r2SCAN+rVV10 run on rhombohedral Pd3Pb3Bi4 in R-3, no. 148 finished: density = 11.14 g/cm³, energy above competing phases = 57 meV/atom, cohesive energy = 3.43 eV/atom, states at Fermi level = 0.47 per eV per atom
DFT-r2SCAN run on WMo14 in I4/m finished: density = 10.80 g/cm³, energy above competing phases = 3 meV/atom, cohesive energy = 5.78 eV/atom, states at Fermi level = 0.55 per eV per atom
DFT-r2SCAN run on orthorhombic Ni9Pt in Cmmm, no. 65 finished: density = 10.84 g/cm³, energy above competing phases = 9 meV/atom, cohesive energy = 4.78 eV/atom, states at Fermi level = 1.19 per eV per atom
r2SCAN+rVV10 run on hexagonal Cu3Sn in P6_3/mmc, no. 194 finished: density = 9.28 g/cm³, energy above competing phases = 13 meV/atom, cohesive energy = 3.96 eV/atom, states at Fermi level = 0.24 per eV per atom; vs experimental value: Cu3Sn (orthorhombic Cu3Ti type, Pmmn): density = 8.9 g/cm³
DFT-r2SCAN run on tetragonal BaPd2Si2 in P4/mmm, no. 123 finished: density = 6.70 g/cm³, energy above competing phases = 121 meV/atom, cohesive energy = 4.56 eV/atom, states at Fermi level = 0.36 per eV per atom
DFT-r2SCAN run on Zr3Nb2Ga3C in P63/mcm finished: density = 7.40 g/cm³, energy above competing phases = -1 meV/atom, cohesive energy = 5.81 eV/atom, states at Fermi level = 0.65 per eV per atom
DFT-r2SCAN run on orthorhombic Si9O17 in Immm, no. 71 finished: density = 1.87 g/cm³, energy above competing phases = 45 meV/atom, cohesive energy = 6.39 eV/atom
DFT-r2SCAN run on cubic Zr3Pd3Sb4 in I-43d, no. 220 finished: density = 8.58 g/cm³, energy above competing phases = 58 meV/atom, cohesive energy = 4.71 eV/atom
r2SCAN+U run on CuMg9O10 in C2/m finished: density = 3.94 g/cm³, energy above competing phases = 21 meV/atom
DFT-r2SCAN run on coesite (SiO2) in C2/c finished: density = 2.90 g/cm³, energy above competing phases = 14 meV/atom, cohesive energy = 6.46 eV/atom; vs experimental value: density = 2.27 g/cm³ (α tridymite), cohesive energy = 1853.9 kJ/mol (coesite, 298 K, enthalpy of atomisation from thermochemical data)
r2SCAN+rVV10 run on monoclinic TaOI3 in C2/m, no. 12 finished: density = 6.18 g/cm³, energy above competing phases = 7 meV/atom, cohesive energy = 4.37 eV/atom
DFT-r2SCAN run on orthorhombic Co2MnSb in Cmcm, no. 63 finished: density = 7.93 g/cm³, energy above competing phases = 84 meV/atom, cohesive energy = 3.89 eV/atom, states at Fermi level = 0.74 per eV per atom